Calculated properties

| crystal | symmetry | case | functional | remark | γ_surf [J/m²] |
|---|---|---|---|---|---|
| ordered Si0.5Ge0.5O2 | #65 | (100)-oriented surface, film thickness 9.2 Å | SevenNet-0 (machine-learned potential) | - | 1.14 |
| ordered Sn0.5Ge0.5O2 | #65 | (010)-oriented surface, film thickness 13.3 Å | MACE-MPA-0 (machine-learned potential) | - | 1.02 |
| YScInN3 | #44 | (010)-oriented surface, film thickness 9.4 Å | LDA | doubtful: it includes the strain energy of another functional's geometry | 1.19 |
| Zr2Au | I4/mmm | (100) surface, 5.0 Å film | r2SCAN | - | 1.88 |
| TiMn2Sn | #40 | (100)-oriented surface, film thickness 8.8 Å | PBEsol | doubtful | 1.59 |
| HfZr5N6 | C2/m | (100) surface, 13.8 Å film | PET-OMat-S (machine-learned potential) | - | 1.21 |
| CSi3 | #42 | (100)-oriented surface, film thickness 5.1 Å | PET-OMat-S (machine-learned potential) | - | 1.34 |
| PdInSn | P3m1 | (11-20) surface, 8.6 Å film | PBE | - | 0.57 |